Computed values

Formula; Symmetry; Functional; Mean electron mass [m_e]
Zn3CdSSe2Te; Pm, no. 6; PBEsol+D3(BJ); 0.09